Computed values

At the DFT-PBEsol level, Nb2AlC MAX phase in P63/mmc (-2% biaxial strain in the (11-20) plane) shows a strain perpendicular to the (11-20) plane of 1.480 %. According to DFT-PBEsol, KLaNBr in R3m (+1.6% biaxial strain in the (11-20) plane) has a strain perpendicular to the (11-20) plane of -1.153 %. At the DFT-r2SCAN level, ScAuGe in P63mc (+1% biaxial strain in the (11-20) plane) shows a strain perpendicular to the (11-20) plane of -0.891 %. According to DFT-PBEsol, CaCu5 in P6/mmm (-0.5% biaxial strain in the (11-20) plane) (remark: doubtful) has a strain perpendicular to the (11-20) plane of 0.612 %.